r2SCAN+rVV10 gives the Sb_Fe defect in FeK2GeTe4 [I-42m] (1/4 substitution) a M_tot per cell of 11 μB and a largest local magnetic moment (spin contribution) of 3.441 μB.

GGA-PBEsol gives a (1 1 0)-oriented Rh2CrTe4 surface [C2/m] (t_film = 11.3 Å) a mean NN distance of 2.600 angstrom, a slab thickness between the outermost nuclei of 10.17 angstrom and a min. internuclear distance of 2.528 angstrom.

r²SCAN predicts that PbCdK2O4 [P2/m] has a bulk modulus K of 85 GPa.

LDA gives a 2D sheet of Ti2Hf3Se8Te2 an E_vac − E_F of 5.40 eV.

LDA predicts that NaGe6 [Cmcm] has an atomic volume of 21.3 A^3/atom.

HSE gives the Ga_Ni defect in Ni2ZrSi2 [I4/mmm] (1/10 substitution) a DOS near E_F (about ±0.4 eV) of 0.316 states/eV per atom.

LDA predicts that a neutral Sn interstitial in NiGaSn [F-43m] (24-atom cell, from the pure elements) (remark: doubtful: it includes the strain energy of another functional's geometry) has a defect formation enthalpy ΔH_f of 2.26 eV.

HISS predicts that the (100) surface of Mn2Co3Al [Cmmm] (7.9 Å film) has a magnetic moment of 2.03 μB per atom.

vdW-DF2 gives the neutral V_La defect (8-fold site) in Al3Au8La3 [P-1] (28 atoms/cell) a DOS near E_F (about ±0.4 eV) of 0.521 states/eV per atom.

PET-OMAD-S+D3(BJ) (machine-learned potential) gives Li4Rb2Br5Cl [C2] an atomic volume of 24.4 A^3/atom.

r²SCAN predicts that RhRuCa2O6 [C2/m] has a magnetic moment of 0.00 μB per atom.

r²SCAN gives a (110)-oriented slab of Ga2ZnY3 (thickness t ≈ 10 Å) a DOS near E_F (about ±0.2 eV) of 0.619 states/eV per atom.